Computed values

Calculations on the reaction RuCpEt(CO)2 → Ru(C5H5)Et(CO)* + CO (RuCpEt(CO)2 = dicarbonyl(cyclopentadienyl)(ethyl)ruthenium) at a full inhibitor layer of acetic acid (bound by AcOH + OH* → C2H3O2* + H2O; 3.4 per nm²), less one molecule per cell, on a-SiO2 slab with 4.1 surface OH per nm² (1.45 nm² surface unit cell, gas-phase pressure of 10 Pa) with transition-state theory on HSE06-D3(BJ)//r2SCAN+rVV10 (remark: not checked against measurements; an unconfirmed saddle; one patch of a glass that a learned potential made; the slab has a lower form; with estimated vibrations) yield a log10 of the rate constant from the adsorbed state in s⁻¹ at 250 °C of -8.7. With transition-state theory on optB88-vdW//r2SCAN+rVV10, we obtain for the reaction [C6H6N]* + GaMe3 → Me* + [C6H6N]GaMe2 (GaMe3 = trimethylgallium) at a full inhibitor layer of aniline (bound by aniline + OH* → C6H6N* + H2O; 4.2 per nm²) on a-HfO2 slab with 6.7 surface OH per nm² (1.19 nm² surface unit cell, gas-phase pressure of 10 Pa) (remark: not checked against measurements; from a constrained structure, not a true saddle; one patch of a glass that a learned potential made; with estimated vibrations) a log10 of the rate constant from the adsorbed state in s⁻¹ at 250 °C of -9.1.